Calculations on an O atom (bonded to 4 In; 3.12 Å from the defect) at interstitial H (charge -1; as H on metal; nearest metals Zn at 1.7 Å, In at 1.9 Å, Zn at 3.0 Å, Ga at 3.3 Å and Ga at 3.5 Å) in InGaZnO4 in a low-density amorphous state at 5.53 g/cm³ with HSE06 on r²SCAN geometries (remark: such values missed their lab check; a learned potential made the glass; usually not the lowest form at this charge) yield a C_Q(¹⁷O) of 3.26 MHz. With transition-state theory on rev-vdW-DF2//r²SCAN+rVV10, we obtain for the reaction Ru(PhEt)(Et-chd) → Ru(PhEt)* + Et-chd* (Ru(PhEt)(Et-chd) = (1-ethyl-1,4-cyclohexadiene)(ethylbenzene)ruthenium) at a full inhibitor layer of butanethiol (bound by BuSH → C4H9S* + ½ H2; 5.7 per nm²) on bare Ru(0001) surface (10 Pa gas pressure, 1.57 nm² cell) (remark: not checked against measurements; a surface atom is drawn up, over an unknown barrier; from a constrained structure, not a true saddle; its electronic state is in doubt; the final products' energy is unknown; with estimated vibrations) a log10 of the net rate per site in s⁻¹ at 150 °C, ignoring competing reactions of -87.8, a log10 of the net rate per site in s⁻¹ at 250 °C, ignoring competing reactions of -71.1 and a log10 of the net rate per site in s⁻¹ at 350 °C, ignoring competing reactions of -59.7. Calculations on the reaction GeCl4 → GeCl3* + Cl* on dried a-SiO2 substrate with strained Si exposed at the surface and free OH at 1.4 groups/nm² (1.45 nm² supercell) with optB88-vdW//r²SCAN+rVV10 (remark: r2SCAN+rVV10 missed its lab check on barriers; one patch of a glass that a learned potential made; the slab has a lower form) yield an activation barrier from the adsorbed state of 0.61 eV and an ETS relative to the separated reactants of -0.14 eV. With harmonic transition-state theory on rev-vdW-DF2, we obtain for MoCl* dissociation to Mo* and Cl* on Mo(110) at a preadsorbed I coverage of 6.2 nm⁻² (surface cell area 1.12 nm²) (remark: this method missed its lab check on clean surfaces' barriers; the barrier may be too high, as the path starts above the reactants' lowest state) a log10 k_fwd (s⁻¹) at 200 °C of 5.3, a log10 k_fwd (s⁻¹) at 300 °C of 6.4, a log10 k_fwd (s⁻¹) at 400 °C of 7.2 and a log10 of the reverse rate constant in s⁻¹ at 300 °C, per site at unit coverages of 4.8. With r²SCAN ΔSCF on r²SCAN+rVV10 geometries, we obtain for a surface Hf atom (bonded to 5 O, and to F of the adsorbate; 1.1 Å below the adsorbate-free surface's top heavy atom) beside reacted F2 (split into 2 × F (on Hf)) on bare m-HfO2(-111) surface (surface concentration Γ = 0.76 nm⁻²) (remark: its lab check passed, but had no case like this; other products may be lower; less sure for a transition metal in a compound) a XPS chemical shift of Hf 4f7/2 from the substrate component of 0.23 eV, a Hf 4f7/2 CLS in the initial-state approximation, relative to the substrate peak of 0.01 eV and a final-state (screening) contribution to the Hf 4f7/2 binding energy shift from the substrate line of 0.22 eV. Calculations on the etch step (*Si)(*SiH)SiF2 + HCl(g) → (*SiH)SiClF2 + *SiH (HCl breaking the Si-Si back bond; once the site has reacted with 1 HF) on Si(110) with a monolayer of H (one on each outermost Si atom) (1.25 nm² surface cell) with r²SCAN+rVV10 yield a vibrational zero-point correction to ΔE‡ with respect to the pre-reaction adsorption complex of -0.08 eV, a change in zero-point energy from the separated reactants to the transition state of -0.04 eV, a ZPE correction to the reactant adsorption energy of 0.04 eV and a zero-point energy correction to the reaction energy relative to the separated reactants of 0.07 eV.